DFT results

r²SCAN on HSE06 geometries run on wurtzite OZn, Zn vacancy adjacent to an O vacancy, charge +1, spin 1/2, about C1 symmetry, nucleus: Zn with 4 O at 1.93 to 2.00 Å, 2.0 Å from the atom with the most spin, the higher in isotropic coupling's size of 2 such finished: quadrupole coupling constant of ⁶⁷Zn = 9.25 MHz, N↑ − N↓ in the atom's Voronoi cell = 0.015 electrons
PBEsol on HSE06 geometries run on InGaZnO4 in P2/m, Si on Ga's site next to a vacancy of Ga, Ga and Zn ordered in rows, charge -1, spin 1/2, about C1 symmetry, nucleus: Zn with 4 O at 1.91 to 2.01 Å, 2.27 Å from the atom with the most spin (remark: this charge is never the stable one) finished: quadrupole coupling constant of ⁶⁷Zn = -15.7 MHz, N↑ − N↓ in the atom's Voronoi cell = 0.051 electrons